Computed values

At the DFT (PBEsol) level, L21 TiCu₂Al (remark: without LO-TO splitting) shows an ω_max(Γ) of 294 cm^-1.